B2AsSb [R3m], at 2 GPa
functional: DFT (LDA)
harmonic mean of the directional hole effective masses: 0.229 mₑ